Simulation summary

Compound; Case; Theory; Remark; Result
a free-standing (110) film of 4 cation layers cut from non-polar orthorhombic (Pbcn) HfO2; indexed on a 4.9 × 5.7 × 5.2 Å cell, bare; r2SCAN+rVV10; not checked against measurements; "average metal–oxygen bond distance for surface O bonded to 2 cations 1.99 Å; average Bader charge of 2-fold coordinated surface O -1.25 e; average metal–oxygen bond distance for surface O bonded to 3 cations 2.08 Å; average Bader charge of 3-fold coordinated surface O -1.34 e"
α-cristobalite SiO2(101) with 4.9 single silanols per nm²; "Al atom (in CH4AlO; bonded to O and C, and to 2 O of the surface) of the adsorbed product of the step O-AlMe2* + H2O → O-AlMe(OH)* + CH4 (earlier: AlMe3 monomer binds at O-H and loses Me as CH4), coverage 0.61 per nm²"; r2SCAN on r2SCAN+rVV10 geometries; the product may have lower forms; "ground-state QTAIM charge of Al 2.42 e; Bader charge on Al in the core-hole state, including the charge of the hole 2.76 e; Bader electron gain ΔN of the adsorbate in response to core ionization (overestimates the transferred charge) 0.24"
formation of [Ga(C₅H₅N)(H₂O)₅]³⁺ from [Ga(H₂O)₆]³⁺ and C₅H₅N in water with loss of H₂O; ligand, in any protonation state: pyridine; PBE0-D3(BJ)/SMD//B3LYP-D4 with no outer waters; "the same calculation in ωB97M-V/SMD missed its lab check; the method's mean absolute error on like measurements is 8.8 log units"; log10 of the stability constant at 25 °C 4.2
Ru (0001), bare; "reaction HfCp2Cl2 → Hf(C5H5)2Cl* + Cl* (HfCp2Cl2 = dichlorobis(cyclopentadienyl)hafnium) at a full inhibitor layer of aniline (bound by aniline → C6H6N* + ½ H2; 1.9 per nm²), less one molecule per cell,, slab cell with a surface area of 1.57 nm²"; r2SCAN+rVV10; an unconfirmed saddle; "Bader charge of the reacting Hf atom at the transition state 2.05 e; Bader charge of the reacting Cl atom at the transition state -0.63 e"